[DFT (r2SCAN)] Nb3Ag [Cmmm, No. 65]: mean Bader atomic volume of niobium = 17.4 Å³, mean Bader atomic volume of silver = 18.9 Å³
[r²SCAN with spin–orbit coupling] LiSr2AtO6 [C2/m, No. 12]: valence-band spin splitting Δv = 0.00 meV, valence-band spin-splitting coefficient α = 0.00 eV Å, energy separation of the spin-split conduction bands = 0.00 meV, linear spin-splitting coefficient of the conduction band = 0.00 eV Å
[DFT (r2SCAN)] La5CS4 [I4/m, No. 87]: bulk modulus B0 = 84 GPa
[DFT (r2SCAN)] Mg5Pt4Au [P4/mmm]: colour parameter L* = 86, CIELAB a* = 0.00, b* value = 3, CIELAB chroma C* = 3
[DFT (r2SCAN)] HfFeRuGe [F-43m, No. 216]: E above hull = 227 meV per atom, cohesive energy (E_coh) = 5.69 eV/atom, calculated density = 11.98 g/cm³, SOC-corrected formation energy = -0.388 eV/atom
[DFT (r2SCAN)] Zr4InPN2 [P-6m2]: average QTAIM charge of Zr = 1.64 e, average QTAIM charge of In = -0.99 e, average QTAIM charge of P = -1.61 e, average QTAIM charge of N = -1.97 e
[r²SCAN+rVV10 shifted to the HSE06 gap] RbHg2RuBr8 [P-1, No. 2]: n(0) = 2.14, ε∞ = 4.58, n at 589 nm = 2.31, Δn(λ → ∞) = 0.235, optical birefringence at 589 nm = 0.351, photon energy at which the direct absorption coefficient reaches 1 μm⁻¹ = 2.07 eV
[DFT (r2SCAN)] V5Mn4Co [P4/mmm]: vanadium 3d density of states at the Fermi energy per eV per vanadium atom = 0.52, manganese 3d density of states at the Fermi energy per eV per manganese atom = 0.32, cobalt 3d density of states at the Fermi energy per eV per cobalt atom = 0.19